First-principles data

| Compound | Symmetry | Case | Functional | Remark | Result | lab value |
|---|---|---|---|---|---|---|
| Sr₈Rh₃TaO₁₆ | I4̄ | - | r²SCAN | - | main component V_zz of the EFG tensor at Ta 8.60 ×10²¹ V/m²; Ta quadrupolar asymmetry parameter η_Q 0.00; magnitude of e²qQ/h at the Ta site 659 MHz; highest-frequency Ta NQR line 141 MHz | - |
| Ag₂BiTeO₆ | R3̄ | - | r²SCAN | - | mean atomic volume 13 Å3/atom | - |
| La₂Ru₃Sn₅ | Ibam | - | r²SCAN | - | shortest Ru–Sn distance 2.62 Å; shortest La–Sn distance 3.23 Å | - |
| Rb₂Sc₂UTe₆ | C2/m | - | r2SCAN+rVV10 | - | magnetic moment per atom 0.0 μ_B/atom | - |
| In₂AsP | I4̄2d | - | r2SCAN+rVV10 | - | occupied As 4p band centre relative to the VBM -2.43 eV; phosphorus 3p occupation number per atom 3.8; occupied P 3p band centre relative to the VBM -2.73 eV | - |
| C₆H₆N₂O | P2₁/c | - | r2SCAN + SOC | - | spin splitting of the valence band 0.00 meV; VB spin-splitting coefficient α 0.00 eV Å; spin-orbit-induced spin splitting in the conduction band 0.00 meV; spin-splitting parameter α of the conduction band 0.00 eV Å | - |
| FeAgZn | P4/nmm | - | r²SCAN | - | partial DOS of Fe 3d states at E_F per eV and Fe atom 0.69; partial DOS of Ag 4d states at E_F per eV and Ag atom 0.039; partial DOS of Zn 3d states at E_F per eV and Zn atom 0.011 | - |
| C32H30Cl4N4O4 | P-1 | - | r2SCAN+rVV10 | - | Bader volume averaged over C sites 9.8 Å3; Bader volume averaged over H sites 6.3 Å3; Bader volume averaged over O sites 17.9 Å3; Bader volume averaged over N sites 11.7 Å3; Bader volume averaged over Cl sites 30.7 Å3 | - |
| α-MnMoO4-type CrVO₄ | C2/m | - | r2SCAN+U shifted to the HSE06 gap | - | refractive index in the long-wavelength limit 2.24; electronic part of the relative permittivity (ε_el) 5.02; refractive index at a wavelength of 589 nm 2.34; zero-frequency electronic birefringence Δn(0) 0.122; birefringence (λ = 589 nm) 0.137; V_d 17 | - |
| LaInGa | Imma | - | r²SCAN | - | avg. Im ε_inter for λ from 800 to 2500 nm 19 | - |
| CaPtAl₁₁ | C2/m | - | r²SCAN | - | real part of the relative permittivity at 633 nm -26; optical dielectric constant (imaginary part, 633 nm) 30 | - |
| Ti₆Co₂Pt | Immm | - | r²SCAN | - | volume-normalised absorption cross-section of a small spherical particle in water over 400–700 nm 11 μm²/μm³; volume-normalised absorption cross-section of a small spherical particle in water over 700–1350 nm 3.6 μm²/μm³ | - |
| Ag₆MnCl₁₂ | R3̄ | - | r2SCAN+U+rVV10 | - | mean atomic volume 23 Å3/atom | - |
| Ag₂Au₂Zn₇ | Imm2 | - | r²SCAN | - | reflectivity (450 nm) 69 %; reflectivity (550 nm) 69 %; reflectivity (633 nm) 68 %; reflectivity (650 nm) 68 % | - |
| MnPt₂Zn | P4/mmm | - | r²SCAN | - | magnetic moment per atom 0.0 μ_B/atom | - |
| Ba3Pd3Ge | Cmcm | - | r²SCAN | - | Bader volume averaged over Ba sites 28.4 Å3; Bader volume averaged over Pd sites 26.9 Å3; Bader volume averaged over Ge sites 26.8 Å3 | - |
| CaScHf2N4 | Imma | - | r²SCAN | - | interband imaginary permittivity ε″ at 3 eV 2.5; interband imaginary permittivity ε″ at 5 eV 4.6 | - |
| C15H11ClO | P-1 | - | r2SCAN+rVV10 | - | shear modulus μ 5.3 GPa; tensile modulus 13.9 GPa; negative ratio of transverse to axial strain 0.32; D_calc 1.46 g/cm³; hydrostatic bulk modulus 12.0 GPa; universal anisotropy index A^U 4.2 | - |
| Pd₅ZnSi | P4/mmm | - | r²SCAN | metallic, and in good metals electrons carry most of the heat | ratio of bulk modulus to shear modulus 3.17; longitudinal wave velocity 4.93 km s⁻¹; shear wave velocity 2.32 km s⁻¹; average elastic wave velocity v_m 2.62 km s⁻¹; T_D 317 K; lower limit of lattice thermal conductivity 0.88 W m⁻¹ K⁻¹ | - |
| CoIrGe | Pnma | - | r²SCAN | - | magnitude of e²qQ/h at the Ge site 36.8 MHz; highest-frequency Ge NQR line 6.14 MHz | - |
| RbSrTaSe₄ | P2₁/m | - | r2SCAN+rVV10 | - | magnitude of e²qQ/h at the Sr site 27.9 MHz; highest-frequency Sr NQR line 4.58 MHz; main component V_zz of the EFG tensor at Ta -8.36 ×10²¹ V/m²; Ta quadrupolar asymmetry parameter η_Q 0.80; magnitude of e²qQ/h at the Ta site 641 MHz; highest-frequency Ta NQR line 128 MHz | - |
| Ca₂ZnIn₈ | P4/mmm | - | r²SCAN | - | zinc 3d occupation number per atom 9.9; centre of gravity of the occupied Zn 3d states with respect to the Fermi energy -7.90 eV; indium 5s occupation number per atom 1.3; centre of gravity of the occupied In 5s states with respect to the Fermi energy -5.18 eV; indium 5p occupation number per atom 2.2; centre of gravity of the occupied In 5p states with respect to the Fermi energy -2.97 eV | - |
| CaTi(BO3)2 | R-3 | - | HSE06 | - | calculated band-gap energy 4.9 eV | - |
| C₃H₁₀CaCl₂N₂O₄ | P1̄ | - | r2SCAN+rVV10 | - | hydrogen 1s occupation number per atom 0.5; occupied H 1s band centre relative to the VBM -6.05 eV; chlorine 3p occupation number per atom 5.7; occupied Cl 3p band centre relative to the VBM -0.63 eV | - |
| SrCaRhSi | R3m | - | r2SCAN+rVV10 | - | wavelength of the dip in reflectivity 520 nm; dip reflectance 41 % | - |
| NaCu₃Ru₄O₁₂ | Im3̄ | 99Ru Mössbauer spectrum | r²SCAN | - | Ru Mössbauer shift δ (w.r.t. Ru metal) -0.27 mm/s; nuclear quadrupole coupling constant of ruthenium -0.05 mm/s; main component V_zz of the EFG tensor at Ru -0.64 ×10²¹ V/m²; Ru quadrupolar asymmetry parameter η_Q 0.00 | - |
| Pt₉Zn₂In | P4/mmm | - | r²SCAN | - | elastic constant C11 294 GPa; elastic constant C12 201 GPa; elastic constant C13 197 GPa; elastic constant C33 290 GPa; elastic constant C44 93.5 GPa; elastic constant C66 98.9 GPa | - |
| PdPtAgAu | R3m | - | r²SCAN | - | gold 5d occupation number per atom 9.7; centre of gravity of the occupied Au 5d states with respect to the Fermi energy -4.26 eV | - |
| La2NiZnC | P4/mmm | - | r²SCAN | - | magnitude of e²qQ/h at the Ni site 22.5 MHz; highest-frequency Ni NQR line 11.3 MHz; main component V_zz of the EFG tensor at Zn -1.54 ×10²¹ V/m²; Zn quadrupolar asymmetry parameter η_Q 0.00; magnitude of e²qQ/h at the Zn site 4.54 MHz; highest-frequency Zn NQR line 1.36 MHz | - |
| La₂AlGe₂ | C2/m | - | r²SCAN | - | average QTAIM charge of La 1.36 e; average QTAIM charge of Al 0.83 e; average QTAIM charge of Ge -1.77 e | - |
| Zr₆PdAl | I4/mmm | - | r²SCAN | - | average QTAIM charge of Zr 0.39 e; average QTAIM charge of Pd -1.60 e; average QTAIM charge of Al -0.76 e | - |
| FeAs2 | Pnnm | - | GW (G₀W₀@r2SCAN) | - | calculated band-gap energy 0.5 eV | band gap = 0.22 eV (marcasite/loellingite type, thermal gap, from slope Eg/2kT, intrinsic above 170 K, resistivity vs temperature) |